Calculated properties

Ba6PdBi2 (P-62m); r²SCAN+rVV10; volume: 41.0 Å³/atom
Ni2Ga2Si (P3m1); revTPSS; volume: 13.0 Å³/atom
tetragonal TiSi9C10 (P-4m2); r²SCAN+rVV10; volume: 10.6 Å³/atom
Mg3TeO6 (Ia-3); r2SCAN; volume: 10.9 Å³/atom